First-principles data

a-InGaZnO (In:Ga:Zn = 5:1:6), O atom (bonded to 1 Ga and 3 Zn; to 1 Ga and 2 Zn without the defect; 3.43 Å from the defect) at interstitial H (charge -1; as a hydroxyl; nearest metals In at 2.7 Å, Zn at 2.7 Å, Ga at 2.8 Å, Zn at 2.8 Å and Zn at 3.3 Å)
functional: HSE06 on r²SCAN geometries
remark: such values missed their lab check; a learned potential made the glass; it may ionize in a larger cell; metals trap two of the electrons, and in HSE06 such forms are almost never as stable as charge +1; the sign means little, as η is near 1
quadrupole coupling C_Q of ¹⁷O: -3.15 MHz

reaction Ru(Me-amd)2(CO)2* → Ru(Me-amd)2(CO)* + CO* on Ru(0001) precovered with 7.5 O per nm², 1.59 nm² cell, Me-amd: N,N'-dimethylacetamidinate
functional: harmonic transition-state theory on RPBE//rev-vdW-DF2
remark: the barrier may be far too high, as the path may not begin at the reactant's lowest pose; may be too fast, as any rise to the separated fragments isn't counted
log10 of the reaction probability per collision from the gas (300 °C, if the layer doesn't block it): -28.0

defect complex of an oxygen vacancy and an added fluorine atom near the a-ZrO₂/a-Al₂O₃ heterointerface, 0.9 Å into the amorphous Al2O3 from interface 1
functional: HSE06
remark: one site in one model; includes a wider rearrangement of the stack; a lower structure may be missing; not checked against measurements
binding energy (positive if bound) relative to a free F atom (Fermi level at the VBM of amorphous ZrO2): 2.45 eV
binding energy (positive if bound) relative to a free F atom (Fermi level at mid-gap of amorphous ZrO2): 4.98 eV

Mo(110) slab with a p(2×1) array of O adatoms in threefold-coordinated hollows (½ monolayer), Cl atom (bonded to Ta; Cl-Ta 2.30 Å) of intact adsorbed TaCl5, coverage 0.89 per nm²
functional: PBEsol ΔSCF on r²SCAN+rVV10 geometries
remark: not checked against measurements; at best metastable, as a reacted form is lower; a charge-transfer final state, so the main line may lie higher
core-level Cl 2p3/2 binding-energy shift (relative to Cl bonded to Ta in gaseous TaCl5, a mean over 5 such atoms, after adding the adsorbate-free surface's work function): -2.08 eV

Si₂N₂O glass, reaction Si-N + CH3OH → Si-OCH3 + H-N of one molecule with one Si-N bond, at one 1.72 Å bond picked as typical, with the attacked Si bonded to 4 N, and the leaving N to 3 Si at angles of 118° and 128° to the bond, with the molecule beside it, before it reacts
functional: r²SCAN+rVV10
remark: a learned potential made the glass
Bader charge of the attacked Si: 3.12 e
Bader charge of the leaving N: -2.29 e
Bader charge of the molecule's O: -1.34 e
Bader charge of the transferred H: 0.66 e

N replacing O near the interface of an amorphous Al₂O₃ layer on amorphous InGaZnO₄, 6.6 Å into the amorphous InGaZnO4 from interface 2, at a site bonded to 2 Ga + 1 In + 1 Zn
functional: HSE06
remark: one site in one model; one charge is only metastable; the glass itself may hold the carrier; includes a wider rearrangement of the stack; not converged with the cell's size; an unsure charge correction; this method missed its lab check; includes rebonding
mass-weighted displacement ΔQ between the charge states (+4/+3): 27.7 amu^½ Å

rutile TiO2 with 1 Gd for Ti and 1 Ta for Ti in 16 formula units, lowest arrangement found, stress-free, space group Cm, the ideal rutile cell's axes a ≤ b, single domain at 0 K and fixed strain
functional: LDA
remark: the same calculation in r2SCAN+rVV10 missed its lab check; the rutile cell can't hold a distortion that may lower it; functionals disagree on how polar it is; the cell is polar, so this may be a frozen ferroelectric's response; undoped rutile TiO2 comes out much too soft
permittivity between fields of ±1 MV/cm (along b): 177
polarization induced by 1 MV/cm (along b, in the stiffer sense): 15.38 μC/cm²
energy density stored at 1 MV/cm (along b, in the stiffer sense): 6.54 J/cm³
polarization induced by 1 MV/cm (along b, in the softer sense): 15.84 μC/cm²
energy density stored at 1 MV/cm (along b, in the softer sense): 6.67 J/cm³

AsGa [No. 216], Ge on As's site at the Ga core of the 30° Shockley partial, Burgers vector 1/6⟨112⟩, line along ⟨110⟩, glide plane (111), core structure: glide set, with its core atoms paired along the line, one defect per 16.0 Å of line
functional: r2SCAN
remark: this method missed its lab check in Si; only the best place tried, as it's hardly bound or is repelled; includes the potential of a charged line, which depends on the cell
binding energy to the dislocation (positive if they attract, Fermi level at mid-gap, charge +1 at the core and -1 in the bulk): -0.02 eV